{"formula": "Ba2InPd2 (011) surface", "sg": "Immm", "xc": "r²SCAN", "specific surface energy [J/m²]": 0.5}